La2Ni3PdSi4 [P-4m2, no. 115]; r²SCAN; g(E_F): 0.59 per eV per atom
C8H6FNO [P2_1, no. 4]; r2SCAN+rVV10; m*_h,a: 1.1 mₑ; effective hole mass parallel to b: 20 mₑ
ScMoB2 [Pmc2_1, no. 26]; r²SCAN; CIELAB lightness: 73; CIELAB a*: 4; CIELAB yellow-blue coordinate b*: 0.00; CIELAB chroma C*: 4
C16H14Ag2CuN6 [C2/c, no. 15]; r2SCAN+rVV10 shifted to the HSE06 gap; threshold energy for direct absorption of 1 per micrometer: 3.02 eV; calculated optical absorption onset relative to E_g: 0.04 eV; threshold energy for direct absorption of 10 per micrometer: 4.66 eV; direct-transition absorption coefficient α(589 nm): 0.00 per μm; theoretical maximum power conversion efficiency of a 0.5 μm thick solar cell from direct absorption: 2.3 %